DFT results

r2SCAN+rVV10 gives K3Ce2ThS6 (C2/m) an atomic volume of 28 Å^3/atom. r2SCAN predicts that Ba3LaY2Cu6O14 (Fmm2) has an atomic volume of 13 Å^3/atom. r2SCAN predicts that Y2C2Se (C2/c) has an atomic volume of 18 Å^3/atom. r2SCAN+rVV10 predicts that Tl2EuCl8 (P2/c) has an atomic volume of 27 Å^3/atom. r2SCAN predicts that HfNbMn (Imma) has an atomic volume of 18 Å^3/atom. r2SCAN+U predicts that Li4CrF6 (P21/c) has an atomic volume of 10 Å^3/atom. r2SCAN+rVV10 gives RbPdPS4 (I4/mcm) an atomic volume of 29 Å^3/atom. r2SCAN predicts that Ca2IrSi (Amm2) has an atomic volume of 24 Å^3/atom. r2SCAN predicts that NbOs2Ir (P4/mmm) has an atomic volume of 15 Å^3/atom. r2SCAN gives Pd3Cu2Zn (P4/mmm) an atomic volume of 13 Å^3/atom. r2SCAN predicts that Ti3CoNi2 (P4/mmm) has an atomic volume of 13 Å^3/atom. r2SCAN+rVV10 gives LaNpO2I2 (P4mm) an atomic volume of 26 Å^3/atom. r2SCAN predicts that YNiRhGa2 (I-4m2) has an atomic volume of 17 Å^3/atom. r2SCAN+rVV10 gives Sr4GeP4 (P-43n) an atomic volume of 27 Å^3/atom. r2SCAN gives DyNi4Au (F-43m) an atomic volume of 14 Å^3/atom. r2SCAN predicts that CeGdOs2P2O2 (P4mm) has an atomic volume of 16 Å^3/atom. r2SCAN gives Hf4AlC2O (P-6m2) an atomic volume of 14 Å^3/atom. r2SCAN+rVV10 gives C11H17ClO2 (P-1) an atomic volume of 8 Å^3/atom. r2SCAN predicts that RbSr2Ta3O10 (P4/mmm) has an atomic volume of 15 Å^3/atom. r2SCAN predicts that Ca3PbF2 (Cmcm) has an atomic volume of 23 Å^3/atom. r2SCAN+rVV10 predicts that C10H12O4 (P-1) has an atomic volume of 9 Å^3/atom. r2SCAN predicts that Sr5Ga6 (Cmmm) has an atomic volume of 30 Å^3/atom. r2SCAN gives Ba2Zn4Ga3Sn (P-4m2) an atomic volume of 23 Å^3/atom. r2SCAN predicts that BaSrCuGeSi2 (Fmmm) has an atomic volume of 24 Å^3/atom. r2SCAN+rVV10 predicts that Rb3TbAc2Se6 (C2/m) has an atomic volume of 34 Å^3/atom. r2SCAN+rVV10 gives C14H26N2O8 (C2) an atomic volume of 8 Å^3/atom. r2SCAN+rVV10 gives PuOCl4 (I4/m) an atomic volume of 26 Å^3/atom. r2SCAN+rVV10 predicts that K2TlAsCl6 (R3) has an atomic volume of 30 Å^3/atom. r2SCAN+U gives Li3Ni2RuO6 (C2/m) an atomic volume of 9 Å^3/atom. r2SCAN gives FrTaTeO6 (P312) an atomic volume of 19 Å^3/atom. r2SCAN gives Ti3Ni4Ga (P4/mmm) an atomic volume of 13 Å^3/atom. r2SCAN+U predicts that La2MgFeO6 (C2/m) has an atomic volume of 12 Å^3/atom.